Simulation summary

We ran DD-PBE0 on HSE06 geometries on an interstitial iron atom in β-silicon nitride [P63/m, No. 176] (charge -2, spin 1, about Cs symmetry, nucleus: N with 4 Si at 1.80 to 1.89 Å, 2.78 Å from the atom with the most spin) and found that its isotropic ¹⁴N hyperfine coupling a is -5.89 MHz, its axial ¹⁴N hyperfine coupling b (A∥ = a + 2b) is -0.91 MHz and its net spin on the atom (in its Voronoi cell) is -0.085 electrons.